First-principles data

At the transition-state theory on rev-vdW-DF2//r2SCAN+rVV10 level, the reaction O-H* + SiMe2(C2H4CF3)(NMe2) → O-SiMe2(C2H4CF3)* + HNMe2 (SiMe2(C2H4CF3)(NMe2) = (dimethylamino)dimethyl(3,3,3-trifluoropropyl)silane) on amorphous SiO2 with 4.1 OH per nm² (1.45 nm² cell, gas at 10 Pa) (remark: this method missed its lab check on sticking probabilities; one patch of a glass that a learned potential made; the saddle may be that of another motion; the slab has a lower form) shows a common logarithm of the net per-site reaction rate in s⁻¹ at 150 °C, competition from other reactions ignored of 0.2, a common logarithm of the net per-site reaction rate in s⁻¹ at 250 °C, competition from other reactions ignored of -0.6, a common logarithm of the net per-site reaction rate in s⁻¹ at 350 °C, competition from other reactions ignored of -1.1 and a common logarithm of the net per-site reaction rate in s⁻¹ at 450 °C, competition from other reactions ignored of -1.5.